First-principles data

## a free-standing (100) film of 4 cation layers cut from antipolar orthorhombic (Pbca) HfO2, indexed on a 10.0 × 5.2 × 5.0 Å cell, bare
one-shot HSE06 on r2SCAN+rVV10 orbitals and geometries results
remark: not checked against measurements; it may have no barrier to the lower form; only metastable; the k-mesh can miss a band edge
ionisation energy (mean of both faces): 8.20 eV
electron affinity (mean of both faces): 2.71 eV
calculated band gap (counting any surface states): 5.49 eV

## vacuum-separated Hf0.5Zr0.5O2 (110) slab containing 6 cation planes and constructed from the tetragonal structure (space group P42/nmc), indexed on a 3.6 × 3.6 × 5.2 Å cell, Hf and Zr in alternate planes, with 1 × (O replaced by 2 Cl) on each face per 26 Å² cell
one-shot HSE06 on r2SCAN+rVV10 orbitals and geometries results
remark: not checked against measurements; the film left that phase as it relaxed, and what it became depends on the search; the k-mesh can miss a band edge
ionisation energy (mean of both faces): 8.36 eV
electron affinity (mean of both faces): 3.92 eV
calculated band gap (counting any surface states): 4.44 eV

## a free-standing (010) film of 4 cation layers cut from polar orthorhombic (Pca21) ZrO2, polar axis c, in-plane lattice relaxed, with areas as cut, bare
r2SCAN+rVV10 results
remark: the same calculation in HSE06 missed its lab check; the k-mesh can miss a band edge
ionisation energy (from the bulk band edge, mean of both faces): 7.80 eV